First-principles data

r2SCAN+rVV10 run on amorphous hydrogenated silicon-rich nitride (SiN:H) with 13 atomic percent hydrogen (simulation cell Si52N56H16), reaction Si-H + HCl → Si-Cl + H2 of one molecule with one Si-H bond, at one 1.48 Å bond picked as typical, with the attacked Si bonded to 1 H, 2 N and 1 Si, and the leaving H to 1 Si, in the product (remark: the glass is a bond-switching model) finished: Si–Cl distance (attacked atom to the molecule's Cl) = 2.09 angstrom
HSE06 on r2SCAN geometries run on In-doped ZnSe (F-43m, 6.25% of Zn sites substituted, 1.4×10²¹ cm⁻³), periodically repeated neutral dopants, lattice constants fixed at the undoped r2SCAN values, no SOC (remark: not checked against measurements; its carriers are neither clearly free nor bound) finished: mean energy of the minority-spin In s level in the conduction band (above the valence band edge) = 3.25 eV, bottom of the minority-spin In s level in the conduction band (above the valence band edge) = 3.13 eV, top of the minority-spin In s level in the conduction band (above the valence band edge) = 3.29 eV, filling of the minority-spin In s level in the conduction band = 0.0 %, share on In of the minority-spin In s level in the conduction band = 37 %
ωB97M-V//ωB97X-D3(BJ) run on gas-phase reaction of Ir(hfac)(CO)2 with H2O to give IrH(hfac)(OH)(CO)2, hfac: hexafluoroacetylacetonate (remark: this method missed its lab check on transition metals' reaction enthalpies) finished: ΔHr(T = 298 K) = 33.1 kJ/mol, Gibbs free energy of reaction at 100 °C and 1 bar = 88.1 kJ/mol, Gibbs free energy of reaction at 200 °C and 1 bar = 102.9 kJ/mol, Gibbs free energy of reaction at 300 °C and 1 bar = 117.6 kJ/mol, Gibbs free energy of reaction at 400 °C and 1 bar = 132.0 kJ/mol
r²SCAN run on Hf (space group P6_3/mmc), osmium on a lattice site (OsHf) finished: Os site moment, m(Os) = 0 μB, trace of the relaxation volume tensor = -8.1 Å^3, closest Os-Hf contact = 2.65 angstrom
r2SCAN+rVV10 run on (101) surface of α-cristobalite SiO2 with 4.9 Q³ silanols per nm², reaction In-O-H* + GaMe3 → In-O-GaMe2* + CH4 (next cycle's ligand exchange; following O-H* + InMe3 → O-InMe2* + CH4 and then O-InMe2* + H2O → O-InMe(OH)* + CH4 and then O-InMe(OH)* + H2O → O-In(OH)2* + CH4; the grafted In is bonded to one O and one OH of the surface), in-plane supercell area of 1.63 nm² (remark: the saddle covers only a later part of the step; the starting surface has a lower form) finished: zero-point correction to the activation barrier (from the start of the path) = -0.14 eV, ΔE_ZPE of the TS, referenced to infinitely separated reactants = -0.05 eV
r²SCAN run on V_Ge near the GeO2/Ge(001) interface, site in the amorphous GeO2 film, 0.1 Å off interface 2, bonds to 1 germanium and 3 oxygen (remark: one site in one model; includes a wider rearrangement of the stack; the carrier is trapped on other atoms nearby; not converged with the cell's size; the same calculation in HSE06 missed its lab check) finished: U_eff = E(q+1) + E(q−1) − 2E(q) at q = +1 = -0.47 eV
B3LYP-D4/C-PCM run on the first transition state in the aqueous cleavage of the Ge-Ge bond of Ge(OGeH3)2(GeH3)-GeH3 (a cluster model of germanium under its native oxide) by HF, 3 further explicit waters, etchant at 1 mol/L, associative path; at this point: Ge-F forms and 2 H transfers finished: r(Ge–Ge_leaving) = 2.448 angstrom, magnitude of the unstable-mode frequency = 251 cm⁻¹, Ge-F distance (forming bond) = 2.231 angstrom, angle θ between the incipient bond and the bond to the leaving group (LG) = 80 deg
DD-PBE0 on HSE06 geometries run on beta-Si3N4 (space group P63/m), Mg on Si's site next to P on Si's site, charge +1, spin 1, about C1 symmetry, nucleus: N with 2 Si at 1.74 Å and 1 Mg at 1.98 Å, with the most spin finished: ¹⁴N Fermi contact hyperfine constant = 11.5 MHz, ¹⁴N dipolar HFCC A_dip (A∥ = A_iso + 2A_dip) = 18.1 MHz, ¹⁴N nuclear quadrupole coupling constant = 5.09 MHz, integrated spin magnetization in the atom's Voronoi volume = 0.750 electrons
PBEsol on rescaled r2SCAN geometries run on WSi2 (space group I4/mmm), free-standing 1.14 nm thick (110) film, 5 atomic layers, with 5.6 O atoms/nm² adsorbed in an ordered layer on the top face (remark: not checked against measurements) finished: energy of adsorption per oxygen atom from 1/2 O2, negative when bound, neglecting zero-point vibrations = -3.28 eV
r²SCAN run on amorphous In-Ga oxide (In:Ga = 2:1), O atom (bonded to 2 In and 1 Ga; to 3 In and 1 Ga without the defect; 3.53 Å from the defect) at interstitial H (charge -1; as a hydroxyl; nearest metals Ga at 2.5 Å, In at 2.6 Å, In at 2.7 Å, Ga at 2.8 Å and In at 3.5 Å) (remark: such values missed their lab check; a learned potential made the glass; it may ionize in a larger cell; metals trap two of the electrons, and in HSE06 such forms are almost never as stable as charge +1) finished: NQCC C_Q for ¹⁷O = 5.58 MHz, electric field gradient asymmetry parameter = 0.57
transition-state theory on ωB97M-V//r2SCAN+rVV10 run on α-AlF3(01-12) at its sixfold site, ligand transfer F* + HI → I* + HF, which hands I to a top Al atom (originally bonded to 6 F), 1.92 nm² cell (remark: r2SCAN+rVV10 missed its lab check on barriers; a higher saddle may lie on the way; the barrier may be largely the molecule's release from another site; the products lie above the transition state) finished: log10 of the pseudo-first-order rate constant in s⁻¹ per free site, from the gas at 1 Torr and 150 °C = -0.7, log10 of the pseudo-first-order rate constant in s⁻¹ per free site, from the gas at 1 Torr and 250 °C = 0.1, log10 of the pseudo-first-order rate constant in s⁻¹ per free site, from the gas at 1 Torr and 350 °C = 0.6, log10(k/s⁻¹) from the adsorbed state at 150 °C = 0.9, log10(k/s⁻¹) from the adsorbed state at 250 °C = 3.3, log10(k/s⁻¹) from the adsorbed state at 350 °C = 4.9
HSE06 on r2SCAN+rVV10 geometries run on polar orthorhombic (Pca21) ZrO2 with C on 1.56% of the anion sites and compensating vacancies on 1.56% of the O sites, stress-free, Zr32CO62 cell, uniform polarization reversal with the polar and spacer layers swapping roles finished: calculated bandgap energy (at the transition state) = 3.68 eV
HISS run on N on O's site near the interface of amorphous Al2O3 on amorphous InGa3Zn2O8, 0.7 Å into the amorphous Al2O3 from interface 1, at a site bonded to 3 Al, Fermi level at the VBM of amorphous InGa3Zn2O8, against N2 molecules and O2 molecules (remark: one site in one model; includes a wider rearrangement of the stack; not converged with the cell's size; an unsure charge correction; not checked against measurements) finished: E_f (q = +5) = -5.08 eV, E_f (q = +4) = -3.22 eV
PBEsol on HSE06 geometries run on monoclinic ZrO2 (space group P21/c), C on O's site next to Cl on O's site, charge -2, spin 1/2, on the O site with 4 Zr at a mean 2.21 Å and the O site with 3 Zr at a mean 2.09 Å, about C1 symmetry, nucleus: O with 4 Zr at 2.11 to 2.31 Å, 2.11 Å from the atom with the most spin finished: isotropic ¹⁷O HFCC = 2.40 MHz, ¹⁷O anisotropic HFCC A_aniso (A∥ = A_iso + 2A_aniso) = -5.64 MHz, ¹⁷O CQ = -0.30 MHz, integrated spin magnetization in the atom's Voronoi volume = 0.065 electrons
harmonic transition-state theory on optB88-vdW//rev-vdW-DF2 run on CH3CH2CH2(ads) → CH3CH2CH(ads) + H(ads) on Al-terminated D023-ZrAl3(110) (remark: the same calculation in rev-vdW-DF2 missed its lab check on barriers) finished: log₁₀ of the forward rate constant kf (s⁻¹) at 200 °C = -0.2, log₁₀ of the forward rate constant kf (s⁻¹) at 300 °C = 2.0, log₁₀ of the forward rate constant kf (s⁻¹) at 400 °C = 3.6, lg(k_rev/s⁻¹) at 300 °C, site-normalised, unit coverages = 0.3
r2SCAN+rVV10 run on pristine monoclinic HfO2(-111), C atom (bonded to 2 C and 2 Co) of intact adsorbed dicobalt hexacarbonyl tert-butylacetylene, surface coverage 0.76 nm⁻² (remark: at best metastable, as a reacted form is lower) finished: length of the shortest carbon–carbon bond = 1.34 angstrom, longest C–C bond = 1.50 angstrom, d_min(C–Co) = 1.93 angstrom, maximum C–Co bond length = 2.03 angstrom, Δz above the uppermost heavy atom of the adsorbate-free surface = 4.1 angstrom